First-principles data

the addition MoOCl4(g) + H2S(g) → Mo(OH)(SH)Cl4(g) was studied in ωB97X-D3(BJ), where its Hirshfeld charge on the Mo in the first reactant equals 0.82 e, its H-S distance (reacting bond in the second reactant) equals 1.34 Å and its H-S Mayer bond order (reacting bond in the second reactant) equals 0.99.